Calculated properties

At the LC-ωPBE-D3(BJ)/SMD//B3LYP-D4 level, the aqueous cleavage of the Si-Si bond of Si(OSiH3)2(SiH3)-SiH3 (a cluster model of silicon under its native oxide) by F⁻ (3 extra explicit H2O, [etchant] = 1 M, associative pathway) (remark: this method missed its lab check; rough, as its top isn't a saddle) shows a Gibbs energy barrier at 25 °C (largest rise from the reactants or any minimum reached first) of 76.2 kJ/mol and a log10 of the Eyring rate per bond in s⁻¹ (25 °C, 1 mol/L of etchant) of -0.5.
At the r2SCAN+rVV10 level, the reaction HfCl4 → HfCl3* + Cl* on bare Co(0001) (0.84 nm² cell) shows a Hf-Cl distance at the transition state (a bond that the reaction breaks) of 2.64 Å, a lower bound on the transition state's imaginary frequency of 41 cm-1 and a zero-point correction to the transition-state energy (relative to the separated reactants) of 0.00 eV.
According to ωB97M-V/C-PCM//B3LYP-D4, the attack of HCl(aq) that breaks the Si–N bond of Si(NH2)3-NH2 (a cluster representing silicon nitride) (adduct-free direct pathway, 1 M etchant as a preformed complex, 3 added explicit waters) (remark: this method missed its lab check; the change with temperature is unreliable; a lower path may exist; ωB97M-V's Si-N barriers are far below those from measured etch rates) has a log10 of the Eyring rate per bond in s⁻¹ (80 °C, 1 mol/L of preassociated etchant) of 4.2.
According to RPBE//rev-vdW-DF2, breakdown of Ru(C2H5)(CO)2 already adsorbed on ruthenium (10-15) into Ru(C2H5)(CO)* and CO* (remark: the top lies below the separated reactants or products) has an activation barrier from the adsorbed reactant of -0.08 eV.
According to LAK with a full core hole on r2SCAN geometries, an O atom (neighbours In at 2.00 Å (which has 4 O), In at 2.04 Å (5 O)) in In-Ga-O in the amorphous phase (In:Ga at. ratio 1:1) (quenched, defect-free, sample ID 4, 1 eV broadening applied, energy calibrant: measured ZnO peak) (remark: not checked against measurements; a learned potential made the glass) has a peak cross-section of the O K-edge absorption (1st of 5 peaks) of 0.75 Mb, a peak cross-section of the O K-edge absorption (2nd of 5 peaks) of 0.66 Mb, a peak cross-section of the O K-edge absorption (3rd of 5 peaks) of 0.62 Mb, a peak cross-section of the O K-edge absorption (4th of 5 peaks) of 0.46 Mb and a peak cross-section of the O K-edge absorption (5th of 5 peaks) of 0.50 Mb.
According to rev-vdW-DF2 with HSE06 band edges, a substitutional B impurity at the N site (B_N) in α-silicon nitride [P31c] (Wyckoff site 2a, coordination number 3 with Si ligands, mean distance 1.73 Å, each chemical potential equal to the energy per atom of the pure element) (remark: not checked against measurements) has a formation energy with Fermi level in mid gap of 3.81 eV and a most stable charge with Fermi level in mid gap of 0.00 e.
According to a collision-limit estimate on ωB97M-V//PBE0-D3(BJ), the gas-phase reaction SnMe3(NSi2H6) → SnMe3 + NSi2H6 (NSi2H6: disilylamido) (remark: not checked against measurements) has a log10 of an upper bound on the high-pressure rate constant in s⁻¹ (200 °C) of -21.0, a log10 of an upper bound on the high-pressure rate constant in s⁻¹ (300 °C) of -14.0 and a log10 of an upper bound on the high-pressure rate constant in s⁻¹ (400 °C) of -9.0.
At the PBEsol ΔSCF on r2SCAN+rVV10 geometries level, a Si atom (bonded to N and 3 C; one of 2 alike) of intact adsorbed SiMe3(NHSiMe3) on bare RuAl (110) substrate (areal coverage of 1.00 per square nanometer) (remark: its lab check passed, but had no case like this; at best metastable, as a reacted form is lower; the hole is probably overscreened in this small cell) shows a core-level Si 2p3/2 binding energy (from the Fermi level, calibrated to one measured line) of 100.67 eV.